Simulation summary

r2SCAN+rVV10 gives an m-Hf0.5Zr0.5O2 (-111) slab in vacuum (P21/c, 6 cation layers) (Hf and Zr in alternate planes, bare, doped with 2 La for Hf and 1 O vacancy per 44 Å² cell, dopants in the outermost cation layer) (remark: not checked against measurements) an energy to incorporate lanthanum from hexagonal La2O3 while expelling monoclinic HfO2 of -0.511 eV per La and a dopant-induced shift in the vacuum-level step ΔE_vac (dopant side minus far side) of -1.59 eV.

LDA on r2SCAN+rVV10 geometries gives a polar o-phase (Pca21) HfO2 (001) film with 6 layers of metal ions and vacuum on both sides (polar axis: c, cell: 1x2 (52 Å²), adsorbates per cell: 2 each of OH⁻ (positive face) and H⁺ (negative face), dopants per cell: 2 La on Hf sites (middle layers), O vacancies per cell: 1) (remark: not checked against measurements; the doped film is only metastable) an energy to incorporate lanthanum from hexagonal La2O3 while expelling monoclinic HfO2 of 0.02 eV per La.

r2SCAN+rVV10 predicts that a polar o-phase (Pca21) ZrO2 (100) film with 6 layers of metal ions and vacuum on both sides (polar axis c, 1×2 cell, bare, doped with 1 La for Zr and 1 interstitial H per 51 Å² cell, dopants in the second cation layer) (remark: not checked against measurements; includes a move of the H to the surface) has an energy of solution of hexagonal La2O3 with uptake of H2O and formation of monoclinic ZrO2 of -0.467 eV per La and a dopant-induced shift in the vacuum-level step ΔE_vac (dopant side minus far side) of -1.59 eV.